Computed values

tetragonal AgBaSeF (100) [P4/nmm, tetragonal], 4.3 Å film
functional: HSE06
mean distance to the nearest neighbour: 2.582 Å
distance between the film's outermost nuclei: 2.927 Å
shortest distance between two atoms: 2.533 Å

monoclinic GaNi2S3 (010) [Cc, monoclinic], 10.8 Å film
functional: r²SCAN
mean distance to the nearest neighbour: 2.200 Å
distance between the film's outermost nuclei: 9.439 Å
shortest distance between two atoms: 2.144 Å

tetragonal Sn3AsTe2 (110) [I4/mmm, tetragonal], 6.1 Å film
functional: r²SCAN
mean distance to the nearest neighbour: 2.850 Å
distance between the film's outermost nuclei: 3.311 Å
shortest distance between two atoms: 2.721 Å

AlB2-type MgB2 (10-11), 6.3 Å film
functional: r²SCAN
mean distance to the nearest neighbour: 1.909 Å
distance between the film's outermost nuclei: 4.632 Å
shortest distance between two atoms: 1.641 Å

Sr2PtI, (010) film, about 9 Å thick (on the ordered crystal's own axes), with Br for the outermost I
functional: PBEsol
mean distance to the nearest neighbour: 2.980 Å
height between the outermost atoms: 6.772 Å
distance from a replaced site to the nearest atom of the rest of the film: 3.171 Å

Mg2Pb2Se3Te [P1], (010) surface, 10.4 Å film
functional: HSE06
mean distance to the nearest neighbour: 2.675 Å
distance between the film's outermost nuclei: 9.133 Å
shortest distance between two atoms: 2.428 Å

orthorhombic Rb5ClI4 (001) [Immm, orthorhombic], 12.7 Å film
functional: r²SCAN
mean distance to the nearest neighbour: 3.556 Å
distance between the film's outermost nuclei: 10.16 Å
shortest distance between two atoms: 3.439 Å

tetragonal InRh4Mg5 (110) [P4/mmm, tetragonal], 8.8 Å film
functional: r²SCAN
mean distance to the nearest neighbour: 2.674 Å
distance between the film's outermost nuclei: 7.153 Å
shortest distance between two atoms: 2.593 Å